1. AlB₄P₅ (R3m, #160): LDA atomic volume 12.7 A^3/atom
2. V2Pd (P4/nmm): r2SCAN atomic volume 13.8 A^3/atom
3. Zr3Ga (P63/mmc): LDA atomic volume 19.4 A^3/atom
4. CuAl3 (Pmmn): r2SCAN atomic volume 14.6 A^3/atom
5. magnesium zinc oxide (MgZn₂O₃) (P3̄m1, #164): optB88-vdW atomic volume 9.9 A^3/atom
6. Ca₂CdAl₇ intermetallic (P4mm, #99): PET-OMAD-S (machine-learned potential) atomic volume 21.0 A^3/atom
7. Ga2TeS (R3m): OFR2 atomic volume 21.4 A^3/atom
8. CsNaSeF6 (P312), -2% biaxial strain in the (0001) plane: PET-MAD-S 1.6 (machine-learned potential) atomic volume 19.7 A^3/atom
9. Zn5Ag3Al4 (Cm): SevenNet-l3i5 (machine-learned potential) atomic volume 16.4 A^3/atom
10. barium chromium niobium oxide (Ba₂CrNbO₆) (Fm3̄m, #225): HSE06 (remark: not the ground state) atomic volume 12.9 A^3/atom
11. PdPtH6 (R-3), -0.8% biaxial strain in the (10-10) plane: r2SCAN+SOC atomic volume 8.5 A^3/atom
12. lanthanum ruthenium platinum silicide (La₂RuPtSi₆) (Amm2, #38): HISS atomic volume 17.9 A^3/atom
13. TiAlH6 (R-3): PBEsol atomic volume 7.4 A^3/atom
14. Pt₅Al₃ intermetallic (Cmmm, #65): LDA atomic volume 14.1 A^3/atom
15. LaNb₂Ru₃ intermetallic (P4/mmm, #123), biaxial ε∥ = +2.4%, (100) plane: SevenNet-0 (machine-learned potential) atomic volume 18.3 A^3/atom
16. Ag2HgSnSTe3 (Cm): LDA atomic volume 29.2 A^3/atom
17. strontium magnesium nitride (SrMg₂N₂) (P3̄m1, #164), +0.75% strain applied along the [11̄00] axis: PBEsol atomic volume 14.3 A^3/atom
18. gallium nitride (Ga₅N₄) (R3̄m, #166): vdW-DF3-opt1 atomic volume 10.6 A^3/atom
19. AgAuBaGeSn (C2, #5): PET-OMAD-S (machine-learned potential) atomic volume 23.9 A^3/atom
20. zirconium carbide (Zr₃C₂) (P3̄m1, #164): r2SCAN atomic volume 15.7 A^3/atom
21. magnesium zinc cadmium oxide (Mg₂Zn₂CdO₅) (Cm, #8): LDA atomic volume 12.3 A^3/atom
22. rubidium zinc fluoride (Rb₃ZnF₆) (P1̄, #2): vdW-DF-C09 atomic volume 17.9 A^3/atom
23. Al₂As₂GaInSb₂ (Pm, #6): r2SCAN+D3(BJ)+SOC atomic volume 26.9 A^3/atom
24. BaSrIn2O6 (Fm-3m): HSE06 atomic volume 14.4 A^3/atom